First-principles data

| Compound | Case | Functional | Remark | Result |
|---|---|---|---|---|
| HfO$_2$ on Si(001) with an interfacial SiO$_2$ layer | interstitial H (charge 0; spin moment 1 μB; 0.2 Å into the Si from the Si/SiO2 interface at the channel's upper face; nearest its centre are H at 0.0 Å, Si at 1.5 Å and Si at 2.4 Å) in a stack | PBEsol on HSE06 geometries | atoms' shifts narrowly missed their lab check; one small model of the interface | Si 2p ΔBE due to the defect (initial state, single atom, r = 1.5 Å from the defect centre) -0.27 eV; Si 2p ΔBE due to the defect (initial state, single atom, r = 2.4 Å from the defect centre) -0.14 eV; O 1s ΔBE due to the defect (initial state, single atom, r = 2.4 Å from the defect centre) -0.22 eV; O 1s ΔBE due to the defect (initial state, single atom, r = 2.6 Å from the defect centre) 0.10 eV; change in Si 2p binding energy on introducing the defect (initial-state model, single atom, lower in value of 2 kinds of site 3.3 Å from the defect centre) -0.03 eV; defect-induced chemical shift of the silicon 2p binding energy (initial state, one atom, higher-valued of 2 environments at 3.3 Å from the defect centre) 0.06 eV |
| amorphous phase of In-Ga-Zn-O with 2:1:3 cation stoichiometry | O atom (bonded to 1 In and 3 Zn; 3.40 Å from the defect) at interstitial H (charge -1; as a hydroxyl; nearest metals Zn at 2.5 Å, Zn at 2.5 Å, Zn at 2.6 Å, In at 2.7 Å and In at 2.7 Å) | LAK on r2SCAN geometries | such values missed their lab check; a learned potential made the glass; metals trap two of the electrons, and in HSE06 such forms are almost never as stable as charge +1; includes a lasting rearrangement of the glass; the sign means little, as η is near 1 | nuclear quadrupole coupling constant C_Q of ¹⁷O -2.72 MHz |
| AlH$_2$(acac) on Ni(111) | acac: acetylacetonate | optB88-vdW//rev-vdW-DF2 | the same calculation in rev-vdW-DF2 missed its lab check; a bond is so stretched that an adsorbate may be little more than its pieces; a pose with a barely broken bond is lower; some starts fell apart, so it may be short-lived | adsorption energy (negative values indicate binding) -2.08 eV; E$_f$ (vs. Al(s), CH$_4$(g), H$_2$O(g), H$_2$(g)) 1.81 eV |
| 2H-AlN | Si$_{N}$, lowest-energy configuration for each charge state | HSE06 | not checked against measurements | charge-state -1 relaxation volume, Fermi level pinned to the valence band edge 19.7 Å^3; relaxation volume at charge -1, Fermi level at the bottom of the conduction band 12.7 Å^3; biaxial strain coefficient of the formation energy ((001) plane, tensile strain positive) in charge state -1, Fermi energy at the valence-band maximum -499 meV/%; formation energy change per unit tensile strain under [100] uniaxial stress, q = -1, E$_F$ at the valence band maximum -177 meV/% |
| Al(acac)3(s) | molecular solid crystallizing in P21/c, primitive cell containing 4 formula units | r2SCAN+rVV10//rev-vdW-DF2 | the same calculation in rev-vdW-DF2 missed its lab check on differences between like compounds | static energy of sublimation ΔE$_{sub}$, phonons and molecular vibrations excluded 147.7 kJ mol⁻¹; enthalpy of sublimation at 298 K 142.6 kJ mol⁻¹ |
| interstitial O in non-crystalline Ga-Zn oxide of metal ratio Ga:Zn = 1:2 | peroxide when q = 0, with d(O–Zn) = 1.92, 2.08 Å for one O, d(O–Ga) = 1.88 Å and d(O–Zn) = 2.03 Å for the other, ε$_F$ at the CBM, O-rich limit (½O$_2$ reference) | HSE06 (relaxed in HSE06) | a learned potential made the glass; not checked against measurements, and a related check on crystals missed; one site in one model; includes a lasting rearrangement of the glass | ΔE$_f$ (charge -2) -1.80 eV |
| S in place of one Si atom 4.5 Å below the Si-terminated IrSi(011) surface | axes b < a < c | RPBE on rescaled rev-vdW-DF2 geometries | the same calculation in rev-vdW-DF2 missed its lab check on pure metals; a whole plane shifted sideways, so it may depend on the slab's size | incorporation energy of S in place of Si (vs. gaseous H$_2$S less H$_2$ for S, crystalline Si for the removed atom) 2.14 eV |
| gas-phase dissociation AlMe(NMe2)2⁺ → AlMe(NMe2)⁺ + NMe2 | - | ωB97M-V//ωB97X-D3(BJ) | not checked against measurements | dissociation energy at 0 K 2.58 eV |
| 2H-MoSe$_2$ | Cl$_{i}$ | DD-RSH-CAM | - | d$_{NN}$(Cl–Se) at q = +1 2.25 Å; d$_{NN}$(Cl–Se) at q = -1 2.71 Å |
| 2×1-reconstructed Si(001) with unrebonded SB steps, otherwise H-terminated | reaction SiHCl3(g) → SiHCl2* + Cl* (dissociative adsorption) at two neighbouring atoms of a step's edge (bare Si and bare Si), periodic surface cell, 4.73 nm² | RPBE//r2SCAN+rVV10 | not checked against measurements | energy of adsorption before reaction, with negative values for bound states 0.31 eV; energy of reaction, from isolated reactants to product -1.29 eV |
| gaseous InMe2(dmae) | name: (2-dimethylaminoethoxo)dimethylindium | binary-encounter-Bethe (BEB) theory on Hartree-Fock orbitals with an ωB97M-V threshold | not checked against measurements | electron-impact TICS at 10 eV 0.328 Å²; electron-impact TICS at 12 eV 1.05 Å²; electron-impact TICS at 15 eV 2.75 Å²; electron-impact TICS at 20 eV 7.49 Å²; electron-impact TICS at 30 eV 14.9 Å²; electron-impact TICS at 50 eV 21.6 Å² |
| amorphous HfO2 with 6.7 OH per nm² | inhibitor layer of (diethylamino)trimethylsilane (bound by SiMe3(NEt2) + H* → SiC3H9* + C4H11N), 1.19 nm² cell | HSE06-D3(BJ)//r2SCAN+rVV10 | r2SCAN+rVV10 missed its lab check on layers' densities and losses; one patch of a glass that a learned potential made | full-layer coverage, until sites run out or further molecules gain over 0.5 eV less than the first 3.3 molecules per nm² |
| antipolar Pbca-HfO$_2$ with 12.5% of the host cations replaced by neodymium and 3.12% of the oxygen sites left vacant to compensate | zero stress, one Hf$_{28}$Nd$_4$O$_{62}$ special quasirandom structure (SQS) | LDA | not checked against measurements | shortest cell edge in the pseudocubic setting 5.038 Å; intermediate pseudocubic lattice parameter 5.090 Å; max(a$_{pc}$, b$_{pc}$, c$_{pc}$) 5.169 Å |
| SiO2 on Si0.75Ge0.25(110) strained to Si | Si dangling bond (backed by three Si, a centre of the Pb family) near the interface, 0.9 Å into the Si0.75Ge0.25 from interface 1, total charge +1, reaction: Si-H + H on an anion → bare Si + H2 | r2SCAN + transition-state theory with a kT/h prefactor | one path at one site in one model; the same calculation in HSE06 missed its lab check | log10(k$_f$/s⁻¹) with zero-point energy correction at 125 °C 6.6; log10(k$_f$/s⁻¹) with zero-point energy correction at 400 °C 9.4; log10 k_−1 (k_−1 in s⁻¹, reverse step, ZPE-corrected) at 125 °C 7.6; log10 k_−1 (k_−1 in s⁻¹, reverse step, ZPE-corrected) at 400 °C 10.0 |
| zinc-blende InAs | C$_{In}$, defects of charge +1 at 1 × 10²⁰ cm⁻³, no scattering by free electrons or holes | PBEsol (partly with r2SCAN force constants) + T-matrix and Boltzmann transport | the same calculation in r2SCAN missed its lab check on dopants that give free carriers; the defect's scattering is probably a little low; from a small supercell, whose images affect the defect strongly; the host's gap nearly or wholly closes in this functional | mode-averaged phonon-defect scattering rate at ν = 0.5 THz 0.12 ns⁻¹; mode-averaged phonon-defect scattering rate at ν = 1 THz 5.8 ns⁻¹; mode-averaged phonon-defect scattering rate at ν = 1.5 THz 67 ns⁻¹; mode-averaged phonon-defect scattering rate at ν = 2 THz 80 ns⁻¹ |
| Si-terminated fluorite-structure NiSi$_2$(111) with 8.0 × 10¹⁴ O atoms/cm², randomly deposited and then annealed | mean over 2 realizations, cleaved with the outermost layer 0.78 Å above the underlying (Ni) layer, in-plane cell area 151 Å² | PBEsol + Boltzmann transport | the same calculation in r2SCAN missed its lab check on pure metals | diffuse scattering fraction 1 - p (0 for specular scattering) 0.763; (ρ$_{film}$ − ρ$_0$)·t/2 for a thick film with two identical surfaces 21.60 μΩ cm nm |